First-principles data

HSE gives the Ca2LuSbO6 (11-20) surface in R-3, No. 148 (slab thickness = 11.4 Å) a surface energy σ of 1.2 J/m².
r²SCAN predicts that Ca2RuIrO6 in C2/m (remark: doubtful: the run may have ended in a false, metastable or unconverged electronic or spin state) has a ΔHf of -2.0 eV per atom.
PBEsol+SOC gives a (001) film of NiAu (about 14 Å thick) a density of states within about 0.2 eV of the Fermi energy of 1.089 states/eV per atom, a maximum local spin moment of 0.504 μB and a magnitude of the largest atomic orbital magnetic moment of 0.059 μB.
HISS predicts that Rh2NiZn3 in P-3m1, No. 164 has a density of states within about 0.4 eV of the Fermi energy of 0.255 states/eV per atom.
HSE gives Sn substituting for V (site 2 of 2) in HfV2MoO10 in Pmn21 (1 in 4) a computed E_LUMO − E_HOMO of 1.979 eV, a total spin moment per cell of 1 μB and a maximum local spin moment of 0.782 μB.
r2SCAN+D3(BJ) gives substitutional Te on the I site in ZrIBr2 in Ama2, No. 40 (site fraction 1/8) a b of 6.836 Å, a cell length c of 12.47 Å and an average distance from the impurity site to the 2 nearest atoms of 2.773 Å.
MACE-MPA-0 (machine-learned potential) gives Ca6Cu2N4SO in I4/mmm, No. 139 a ΔHf of -1.1 eV per atom.
r²SCAN predicts that Zr6RhSn in Pm-3, No. 200 has an a of 5.523 Å.
HSE predicts that the Hf2CuGe2 (010) surface in C2/m, No. 12 (slab thickness = 5.7 Å) has a density of states within about 0.2 eV of the Fermi energy of 0.602 states/eV per atom.
GGA-PBEsol gives a neutral Rh antisite on the La site in LaYRh4Si4 in P4/mmm, No. 123 (40-atom cell, μi = μi(pure element)) a formation energy E_f of 3.0 eV.
HSE gives the (11-20) surface of Ru2Ir2CuAl3 in R-3m (8.4 Å film) a density of states within about 0.2 eV of the Fermi energy of 0.492 states/eV per atom.
HSE06+D3(BJ) predicts that a neutral Se vacancy (site 4 of 7) in SnPt3SSe7 in P3m1 (36-atom cell, from the pure elements) (remark: doubtful: it includes the strain energy of another functional's geometry) has a formation energy E_f of 2.5 eV.
AM05 gives the YZnRhGe2 (100) surface in I-4m2, No. 119 (slab thickness = 6.0 Å) a computed band gap Eg of 0.0 eV.
GGA-PBEsol predicts that a neutral Co vacancy defect in CoZnO2 in Pc, No. 7 (supercell size: 32 atoms) has a density of states within about 0.4 eV of the Fermi energy of 0.482 states/eV per atom, a spin polarisation in the vicinity of the Fermi level of -10.17 %, a total spin moment per cell of 3.314 μB and a maximum local spin moment of 2.294 μB.
BEEF-vdW gives Sr3Ag8Sn in Cm, No. 8 a density of states within about 0.4 eV of the Fermi energy of 0.422 states/eV per atom.
r²SCAN predicts that Na2Te3Mo3O16 in C2, No. 5 has an a of 10.38 Å, a b of 11.28 Å and a cell length c of 7.304 Å.